DFT results

Q: What does PBE against the same mixture give for K2TiSiO5 (#12) (compare: mixture)?
A: The energy in PBE above the mixture of its competing phases is -10 meV per atom.

Task: estimate the DFT (r2SCAN) result for Dion–Jacobson RbNdTa2O7 (#123).
Answer: density 6.99 g/cm³ and energy above competing phases 42 meV/atom

Q: What does DFT (r2SCAN) give for Cu2GaAlSe4 (I-4)?
A: The density is 5.16 g/cm³, the energy above competing phases is 1 meV/atom and the cohesive energy is 3.70 eV/atom.

Q: What does G0W0@r2SCAN give for LaH2Br (#166)?
A: The calculated excess of the least direct gap over the band gap by G0W0, before the exciton is 0.12 eV.